DFT results

With r²SCAN, we obtain for Pd5HgP (space group P4/mmm) a density of states within about 0.4 eV of the Fermi energy of 0.382 states/eV per atom. With HSE06, we obtain for a Liᵢ⁰ center in trigonal RbIrPoO₆ (space group P312, trigonal) (27-site supercell, all Δμ = 0 relative to the elemental phases) (remark: doubtful: it includes the strain energy of another functional's geometry) a formation enthalpy of -2.3 eV. With HSE06, we obtain for trigonal SnGeSiO₆ (space group P312, trigonal) a calculated energy band gap of 4.3 eV. Calculations on the (001) surface of CoAsTe (space group P213) (11.8 Å film) with HISS yield an EA of 4.3 eV. With HSE06, we obtain for a (110) film of Hf3RhCu2 (about 9 Å thick ({110} on the underlying cubic axes), with Ag for the outermost Cu) a density of states within about 0.2 eV of the Fermi energy of 0.675 states/eV per atom. With HSE06, we obtain for a Nb_Mo center in hexagonal ordered W₀.₇₅Mo₀.₂₅SeTe (space group P-6m2, hexagonal) (site fraction 1/4) (remark: doubtful: it includes the strain energy of another functional's geometry) a substitution energy E_sub of -0.9 eV. Calculations on a Ti_Sc center in orthorhombic scandium oxyfluoride (ScOF) (space group Fddd, orthorhombic) (site fraction 1/8) with vdW-DF-C09 (remark: doubtful: it includes the strain energy of another functional's geometry) yield a substitution energy E_sub of 2.5 eV. Calculations on a neutral O vacancy (site 1 of 3) in Ca2CoTeO6 (space group P21/c) (40-atom cell, from the pure elements) with HSE06 yield a formation enthalpy of 3.3 eV. Calculations on the (1 1 0) surface of full-Heusler MnFe₂Ge (6.0 Å thick) with HSE06 (remark: doubtful) yield a vacuum work function of 4.5 eV. Calculations on a Zn_Si center (9-fold site) in orthorhombic pentatantalum trisilicide (Ta₅Si₃) (space group Fmmm, orthorhombic) (site fraction 1/12) with r²SCAN+rVV10 (remark: doubtful) yield a substitution energy E_sub of 1.1 eV. With SevenNet-l3i5 (machine-learned potential), we obtain for PtSi4P4 (space group P1) a bulk modulus K of 103 GPa. Calculations on an Au_Cu⁰ center in tetragonal AuCu₂Zn (space group P4/mmm, tetragonal) (32-atom supercell) with r²SCAN yield an average outward movement of the atoms coordinating the defect site of 0.059 angstrom and a maximum host-atom displacement of 0.091 angstrom. Calculations on the (1 0 0) surface of tetragonal Mn₄RhCo₃ (space group I4/mmm, tetragonal) (4.0 Å thick) with PBEsol+SOC (remark: doubtful: it includes the strain energy of another functional's geometry) yield a surface energy per unit area of 2.8 J m-2. Calculations on a Co_Sn center in fluorite-type PtSn₂ (site fraction 1/16) with r²SCAN (remark: doubtful) yield a substitution energy E_sub of 1.4 eV. Calculations on the (11-20) surface of rhombohedral CoCu₅Sn₆ (space group R-3, rhombohedral) (3.5 Å thick) with HSE03 (remark: doubtful) yield a vacuum work function of 4.3 eV. With r²SCAN+rVV10, we obtain for a V_La⁰ center (13-fold site) in tetragonal La₄Ni₃Sb₈ (space group P-4m2, tetragonal) (30-site supercell, all Δμ = 0 relative to the elemental phases) a formation enthalpy of 4.7 eV.